Calculated properties

Ti replacing Cu at the Σ5 [001](310) symmetrical tilt boundary of fcc Cu, 1 Ti per 0.20 nm² of GB, tension ⊥ GB, 0 K, fixed lateral cell, 40-site bicrystal, min. lateral size 3.6 Å, GB–GB distance 12 Å by RPBE (remark: not checked against measurements) => relative change in theoretical tensile strength from the clean GB 30.7 %
Σ9 (221)[1-10] symmetric tilt grain boundary in face-centred cubic Al with Pb replacing Al at the boundary, 1 Pb per 0.48 nm² of GB, tension ⊥ GB, 0 K, fixed lateral cell, 80-site bicrystal, min. lateral size 5.6 Å, GB–GB distance 14 Å by r²SCAN (remark: not checked against measurements; the boundary with Pb gave way in part first, so it may depend much on the loading steps) => relative change in theoretical tensile strength from the clean GB -41.5 %